[DFT-r2SCAN] ordered Cu2ZnSiTe0.5Se3.5 in P1: energy of mixing ΔE_mix (reference states: Cu2ZnSiTe4 and Cu2ZnSiSe4, both in space group P1) = 8.687 meV atom⁻¹